α-cristobalite SiO2(101) surface with 4.9 single silanol groups per nm², gain peak (mostly the C-H stretch of CH bonded to two C and O) in the infrared difference spectrum (after less before, reacting groups only, field normal to the surface, 20 cm-1 line width) of the step O-H* + Hf(OiPr)4 → O-Hf(OiPr)3* + iPrOH, 1.6 nm² cell by r2SCAN+rVV10 (remark: not checked against measurements; the product may have lower forms) => IR intensity gain per cell, expressed as a single line of equal peak height 30 km/mol